Computed values

Ge₃SnTe₄ (R3m, no. 160) by r²SCAN+rVV10 => magnetic moment per atom 0.00 μ_B/atom
S₂Sb₅Se₅ (C2/m, no. 12), (101)-oriented surface by r2SCAN => WF 4.65 eV
Ba₆HORb₂Sb₅ (I4/mcm, no. 140) by HSE06 => theoretical electronic band gap 1.47 eV
Ta6MoFe (Pm-3) by r2SCAN => formation energy 0.02 eV per atom
ScGaO3 (C2/m) by r2SCAN => ρ_calc 4.59 g cm⁻³, ΔE vs. competing phases 0 meV/atom, energy of cohesion 6.05 eV per atom
Dy₂FeO₇Sb (Imma, no. 74) by r²SCAN+U => bulk modulus 192 GPa
As₂S₂Se (P2₁/c, no. 14), Se antisite on the As site by the study of a defect in HSE06 (with r²SCAN+rVV10's lattice and size correction) => depth of the defect donor level from the conduction band edge (HSE06 hybrid functional) 0.98 eV, E_A − E_VBM of the defect (HSE06) 0.94 eV, deepest defect level from the nearest band edge (HSE06) 0.89 eV
GeHg₄S₆ (Cc, no. 9) by HSE06 => mean atomic volume 24.5 Å^3/atom
Bi₄HgPd₆Sr (P-1, no. 2), (10-1)-oriented surface, slab: large by r2SCAN => ΔE_O* (r2SCAN) 0.485 eV, r²SCAN adsorption energy of OOH 2.78 eV, E_ads(O) − E_ads(OOH) (r²SCAN) -2.29 eV
Ti3P-type Nb₃Si (P4₂/n, no. 86) by revTPSS => formation energy -0.50 eV per atom
Hf₅Zn₃ (P4/mmm, no. 123), (001)-oriented surface by r2SCAN => γ_surf 1.71 J/m^2
Ca2Ge (Fm-3m), (331) surface by r²SCAN+rVV10 => γ_surf 0.80 J/m^2